Computed values

HSE06 ΔSCF on r2SCAN geometries run on wurtzite AlN, B–Hf complex (B_Al–Hf_Al), charge -1, atom: N with 1 B at 1.67 Å, 2 Al at 1.89 Å and 1 Hf at 2.07 Å, 1.7 Å from the defect (remark: such values missed their lab check; the ground state's spin is unsure) finished: core-level N 1s binding-energy shift (relative to the perfect crystal) = -0.47 eV
DFT-HSE06 run on beta-Ga2O3 (space group C2/m), Al–Ca complex (Al_Ga–Ca_Ga), charge 0, spin 1/2, on the Ga site with 6 O at a mean 2.00 Å and the Ga site with 6 O at a mean 2.00 Å, about C1 symmetry, nucleus: Al with 6 O at 1.88 to 1.96 Å, part of the defect, 1.96 Å from the atom with the most spin (remark: the isotropic part lacks core polarization) finished: isotropic ²⁷Al hyperfine coupling a = -16.6 MHz, axial ²⁷Al hyperfine coupling b (A∥ = a + 2b) = 1.20 MHz
DFT-HSE06 run on α-Al2O3 (space group R-3c), Os on Al's site, charge 0, spin 1/2, about C3 symmetry, nucleus: Os with 6 O at 2.02 to 2.04 Å, part of the defect and with the most spin finished: net spin on the atom (in its Voronoi cell) = 0.785 electrons, net s spin on the atom (in its PAW sphere) = 0.039 electrons, net p spin on the atom (in its PAW sphere) = 0.006 electrons, net d spin on the atom (in its PAW sphere) = 0.770 electrons, net f spin on the atom (in its PAW sphere) = -0.004 electrons
DFT-r2SCAN run on HfZrO4 (space group Pc), N on O's site next to N on O's site, an ordered alloy, in its lowest form at each charge (remark: the supercell may bias an open shell's anisotropy; not checked against measurements) finished: slope of the formation energy with tensile biaxial strain in the (001) plane (charge +1, Fermi level at the valence band top) = -61 meV/%, slope of the formation energy with tensile strain under uniaxial stress along [100] (charge +1, Fermi level at the valence band top) = 18 meV/%
LAK on r2SCAN geometries run on amorphous In-Ga-Zn oxide (In:Ga:Zn = 2:3:1), Ga atom (neighbours O at 1.82, 1.84 and 1.85 Å; nearest metal In at 2.96 Å; 2.19 Å from the defect) at an O vacancy with one H 4.0 Å away (charge 0; as H on metal; the missing O was bonded to 2 In and 2 Ga; the metals nearest to the vacant site are In at 1.7 Å, Zn at 1.8 Å, Ga at 2.2 Å, Ga at 3.2 Å and Ga at 3.6 Å) (remark: not checked against measurements; a learned potential made the glass; it may ionize in a larger cell; the isotropic part lacks core polarization; this form is never the stable one in HSE06) finished: isotropic ⁶⁹Ga hyperfine coupling = 608 MHz, principal ⁶⁹Ga hyperfine value (smallest in size) = 558 MHz, principal ⁶⁹Ga hyperfine value (middle in size) = 565 MHz, principal ⁶⁹Ga hyperfine value (largest in size) = 701 MHz
r2SCAN+rVV10//rev-vdW-DF2 run on the reaction AlH3(N(CH3)3)* → AlH3* + N(CH3)3* on Al/Ni-terminated NiAl(110) precovered with 2.1 PF3 per nm², 0.94 nm² cell (remark: the same calculation in rev-vdW-DF2 missed its lab check on clean surfaces' barriers; only an estimate, as no saddle converged; the clean surface's value is doubtful) finished: energy of the transition state less that on the clean surface, both relative to the gas = -0.12 eV
harmonic transition-state theory on RPBE//rev-vdW-DF2 run on the reaction CHC* → CH* + C* on Al-terminated D023-ZrAl3(110) (remark: the saddle has no imaginary mode on a rigid slab) finished: log10 of the forward rate constant in s⁻¹ (200 °C) = -0.4, log10 of the forward rate constant in s⁻¹ (300 °C) = 2.0, log10 of the forward rate constant in s⁻¹ (400 °C) = 3.6, log10 of the backward rate constant in s⁻¹ (300 °C, per site at unit coverages) = 2.0
DFT-r2SCAN run on Zn at the coincidence interface of Mo(110) with Ti(0001), one solute atom per 1.05 nm², matched at 15:14 surface cells, rotated by 0.4°, Ti strained by 1.4% and -0.6% (remark: not checked against measurements; an idealized interface, with no sites tried inside the Ti; the partner has distorted; may depend strongly on the coverage) finished: segregation energy from a substitutional site in bulk Mo (negative if bound) (most stable site) = -1.12 eV
PBEsol on r2SCAN+rVV10 geometries run on a shorted capacitor of wurtzite AlN (0001) between Ti-ended TiN(111) electrodes, 8 cation planes thick, rock-salt TiN strained to fit the film, abrupt single-domain model, with 1 N added for each outermost cation at its top interface, polarized toward the top interface (remark: not checked against measurements; sensitive to spin in the reference capacitor) finished: shift of the top interface's electron barrier from the stoichiometric interface's = 0.62 eV
DFT-PBEsol run on single Co adatom on Ge-substituted Ru(0001) (Ge in 1/4 of the top layer) (remark: not checked against measurements; the added element's arrangement is assumed) finished: hopping diffusion barrier in the easiest direction = 0.327 eV, barrier for exchange with a surface atom = 0.657 eV
PBEsol on HSE06 geometries run on baddeleyite (ZrO2), Ni-for-Zr substitution (Ni_Zr), charge +1, spin 1/2, about C1 symmetry, nucleus: O with 1 Ni at 1.87 Å and 3 Zr at 2.19 to 2.32 Å, 3.8 Å from the atom with the most spin (remark: a lower, rearranged state exists) finished: isotropic ¹⁷O hyperfine coupling a = 3.94 MHz, axial ¹⁷O hyperfine coupling b (A∥ = a + 2b) = 3.14 MHz, quadrupole coupling eQVzz/h of ¹⁷O = -6.31 MHz, net spin on the atom (in its Voronoi cell) = -0.006 electrons
ωB97M-V/SMD//B3LYP-D4 with no outer waters run on aqueous [Hg(C2O4)(OH)(H2O)]⁻, distorted seesaw, singlet, ligand bound by 2 carboxyl O; ligand, in any protonation state: oxalate finished: lowest Wiberg bond order from Hg to the ligand's carboxyl O = 0.05, highest Wiberg bond order from Hg to the ligand's carboxyl O = 0.28, Wiberg bond order from Hg to hydroxide = 0.48
r2SCAN ΔSCF on r2SCAN+rVV10 geometries run on pristine TiN (100) facet, Si atom (bonded to 4 Br, and to N of the surface) of intact adsorbed SiBr4, adsorbate coverage of 0.86 per nm² (remark: its lab check passed, but had no case like this; partly dissociated, with a bond stretched by over 18%; at best metastable, as a reacted form is lower) finished: core-level Si 2p3/2 binding energy (from the Fermi level, calibrated to one measured line) = 100.83 eV
r2SCAN+rVV10 run on amorphous GeO2 network, one Ar atom, at one cell's bottleneck, in a ring of 8 Ge and 8 O atoms, centred 2.09 Å from the nearest atom of the undisturbed glass, closest contact Ar to O 2.60 Å (remark: a learned potential made the glass) finished: length of the hop over the barrier = 5.3 Å, largest net move of an atom of the glass in the hop over the barrier = 0.3 Å, barrier of that single hop from its shallower side (at coarser settings) = 1.06 eV, barrier of that single hop from its deeper side (at coarser settings) = 1.12 eV
DD-r2SCAN run on zinc-blende GaP, Hf-for-Ga substitution (Hf_Ga), M_tot = 0 μ_B at q = +1, M_tot = 1 μ_B at q = 0 finished: mass-weighted displacement ΔQ between the charge states (+1/0) = 1.16 amu^½ Å, largest displacement of an atom between the charge states (+1/0) = 0.03 Å
RPBE//r2SCAN+rVV10 run on adsorbate-free, TiO2-terminated (001) slab of tetragonal SrTiO3, etch step CH2F2(g) → CH2F (on 1 O and 1 Ti) + F (on 1 Ti) (CH2F2 breaking its C-F bond), 1.21 nm² surface cell (remark: not checked against measurements) finished: activation barrier (from the adsorbed state) = 1.27 eV, transition-state energy (relative to the separated reactants) = 1.38 eV, reverse barrier = 2.78 eV, overall barrier (largest rise from any state to a later one) = 1.38 eV
DFT-HSE06 run on rutile SnO2, S-for-O substitution (S_O), M_tot = 1 μ_B at q = +5, M_tot = 0 μ_B at q = +4 (remark: one charge is never the lowest (negative U); the same atoms are lower as another defect; it has rearranged away from the named sites; an unsure charge correction; such values missed their lab check) finished: relaxation energy (charge +5, from the geometry of charge +4) = 1.38 eV, Huang Rhys factor (charge +5, from the geometry of charge +4) = 67, effective phonon energy (charge +5, along the +5/+4 configuration coordinate) = 17 meV, relaxation energy (charge +4, from the geometry of charge +5) = 1.62 eV, Huang Rhys factor (charge +4, from the geometry of charge +5) = 74, effective phonon energy (charge +4, along the +5/+4 configuration coordinate) = 19 meV
harmonic transition-state theory on rev-vdW-DF2 run on reaction MoH2(EtCp)2* → MoH2(cyclo[C(CHCH3)CHCHCHCH])(EtCp)* + H* on Mo(110) precovered with 9.1 O per nm², surface cell area 1.75 nm² (remark: this method missed its lab check on clean surfaces' barriers; may be too fast, as any rise to the separated fragments isn't counted) finished: log10 of the reaction probability per collision from the gas (300 °C, if the layer doesn't block it) = 0.0
transition-state theory on rev-vdW-DF2//r2SCAN+rVV10 run on Si(100)-(2×1), with one I on each dimer atom, etch step (*Si)2(*SiI)SiI + H2O(g) → (*Si)2(*SiI)Si(OH) + HI(g) (H2O replacing I), 1.18 nm² cell (remark: r2SCAN+rVV10 missed its lab check on barriers; a higher saddle may lie on the way; includes the strain of a crowded layer) finished: log10 of the rate of crossing the barrier in s⁻¹ (from the gas at 1 Torr, per free site, 25 °C) = -10.8, log10 of the rate of crossing the barrier in s⁻¹ (from the gas at 1 Torr, per free site, 250 °C) = -5.6, log10 of the rate of crossing the barrier in s⁻¹ (from the gas at 1 Torr, per free site, 600 °C) = -2.7, log10 of the rate constant of crossing the barrier in s⁻¹ (from the adsorbed state, 25 °C) = -5.0, log10 of the rate constant of crossing the barrier in s⁻¹ (from the adsorbed state, 250 °C) = 1.0
HSE06 on r2SCAN geometries run on SiC (space group F-43m), Li_i at the 90° Si-core Shockley partial, Burgers vector 1/6⟨112⟩, line along ⟨110⟩, glide plane (111), core structure: glide set, with the double-period reconstruction, one defect per 12.3 Å of line (remark: the same calculation in r2SCAN missed its lab check in Si) finished: binding energy to the dislocation (positive if they attract, Fermi level 0.64 eV above the valence band) = 0.48 eV, binding energy to the dislocation (positive if they attract, Fermi level 2.23 eV above the valence band) = 0.48 eV
harmonic transition-state theory on r2SCAN+rVV10//rev-vdW-DF2 run on the reaction Rh(C2H4)2(acac)* → Rh(CH3C(O)CHC(CH2)O)(C2H4)2* + H* on Rh(111) precovered with 6.4 CH3 per nm², 1.57 nm² cell, acac: acetylacetonate (remark: the same calculation in rev-vdW-DF2 missed its lab check on clean surfaces' barriers; the barrier may be too high, as the path starts above the reactants' lowest state; any barrier to entering the layer is left out; the slab's lower magnetic state isn't used; may be too fast, as any rise to the separated fragments isn't counted) finished: log10 of the reaction probability per collision from the gas (300 °C, if the layer doesn't block it) = -3.7
r2SCAN+rVV10 run on hydroxyl-terminated monoclinic HfO2(-111) with 2.3 terminal and 2.3 bridged OH per nm², band of the symmetric Mo-F stretch of F bonded to Mo (one mode per cell) at the reacting site after the step O-H* + MoF6 → O-MoF5* + HF, cell area 1.3 nm² (remark: other bonds also changed, which the equation doesn't show; the product may have lower forms) finished: mean length of the stretching bonds = 1.843 Å, Cartesian force constant between the bond's two atoms (along the bond) = 23.6 eV/Å²
LAK on r2SCAN geometries run on amorphous In-Ga-Zn-O (In:Ga:Zn = 1:3:6), O atom (bonded to 1 Ga and 3 Zn; 2.67 Å from the defect) at an O vacancy (charge 0; the missing O was bonded to 4 Zn; nearest metals Zn at 1.6 Å, Zn at 1.8 Å, Zn at 1.8 Å, Zn at 2.9 Å and Zn at 3.1 Å) (remark: such values missed their lab check; a learned potential made the glass) finished: quadrupole coupling C_Q of ¹⁷O = -2.84 MHz
rev-vdW-DF2 run on β-Si3N4(0001) with 6.0 NH2/nm² and 6.0 NH/nm², band of the wag of NH2 bonded to Hf and Si (mixed with the twist of NH2 bonded to Hf and Si; the higher in wavenumber of 2 such; one mode per cell) at the reacting site after the step N-HfCl2(NH2)* + NH3 → N-HfCl(NH2)2* + HCl (earlier: HfCl4 binds at N-H and loses Cl as HCl, then NH3 replaces the grafted group's Cl with NH2, releasing HCl), cell area 1.5 nm² (remark: not checked against measurements; the product may have lower forms) finished: infrared intensity (per cell, field normal to the surface) = 17 km/mol